DFT results

Formula  Space group  System  Functional  Result
monoclinic Mn₂PtS₆  C2/m  (201̄)-oriented surface, 3 S termination above Mn₂Pt, from the bulk band edges  HSE  electron affinity 5.27 eV
monoclinic ordered Hg₀.₅Cd₀.₅Te  Cm  (313̄)-oriented surface, HgCdTe₂ termination above HgCdTe₂, from the bulk band edges  HSE  E_vac − E_VBM 5.39 eV